First-principles data

1. amorphous In-Ga-Zn-O (In:Ga:Zn = 10:1:1), O atom (bonded to 4 In; 3.00 Å from the defect) at an O vacancy holding one H (charge +1; as H on metal; the missing O was bonded to 3 In; nearest metals In at 2.0 Å, In at 2.3 Å, In at 2.4 Å, In at 3.1 Å and In at 3.6 Å): HSE06 on r2SCAN geometries (remark: such values missed their lab check; a learned potential made the glass) NQCC C_Q for ¹⁷O 3.74 MHz
2. Bi-doped 3C-SiC (F-43m) with 6.25% of the Si sites substituted (3.0×10²¹ cm⁻³), neutral impurities periodically arranged on sites of -43m symmetry, cell dimensions from r2SCAN for the undoped crystal: r2SCAN meta-GGA (remark: not checked against measurements) average distance from Bi to its nearest neighbors 2.137 angstrom, displacement Δr of Bi relative to the host lattice site 0.00 angstrom, mean undoped-host bond length at the substitution site 1.887 angstrom
3. Ga,F-codoped polar orthorhombic Hf₀.₅Zr₀.₅O₂ (Pca2₁) with Ga on 3.12% of cation sites and F on 1.56% of anion sites, unstressed, one Zr₁₆Hf₁₅GaO₆₃F SQS, uniform polarization inversion, SA-type oxygen displacement across the cation planes, Pbcm structure on the path: DFT (PBEsol) (remark: the same calculation in r2SCAN+rVV10 missed its lab check; real films switch at far lower fields) E_c,int from the path's maximum slope, forward direction 14.7 MV/cm, ideal coercive field from the steepest point of the switching energy profile, backward 14.7 MV/cm
4. initially bare Ir(111), after adsorbing 3.9 H per nm², reaction H(g) → H(surface), 0.76 nm² cell: r2SCAN+rVV10 (remark: this method missed its lab check) coverage-averaged reaction energy, 0 → this coverage -2.96 eV
5. reaction Ti(N(CH3)2)3Cp(g) + 2 SiH3N(CH3)2(g) → TiSi2(s) + 5 CH3NCH2(g) + 5/2 C2H4(g) + 3 H2(g): CCSD(T) with measured sublimation enthalpies and rev-vdW-DF2's formation energy of the solid 298 K reaction enthalpy 5.96 eV
6. oxygen vacancy near the a-HfO₂/a-InGa₃Zn₂O₈ interface, a-InGa₃Zn₂O₈ side, 2.6 Å from interface 2, local coordination 1 Ga + 1 In + 1 Zn: TASK (remark: one site in one model; a metastable level in HSE06; the same calculation in HSE06 missed its lab check) thermodynamic transition level ε(+1/0) relative to the valence band maximum of amorphous InGa₃Zn₂O₈ 1.38 eV
7. gas-phase dissociative electron attachment e⁻ + SiH(NMe2)2 → Si(NMe2)2 + H⁻: B2GP-PLYP-D3(BJ)//ωB97X-D3(BJ) (remark: not checked against measurements) thermochemical onset at 0 K 1.32 eV
8. tetragonal rutile SnO₂, interstitial nitrogen: G0W0 from r2SCAN + r2SCAN relaxation energies (remark: a lower state may be missing; an unsure finite-size correction; the host's gap may be too narrow; not converged with the cell's size; not checked against measurements) charge-state transition level (+2/+3) referenced to the VBM 1.15 eV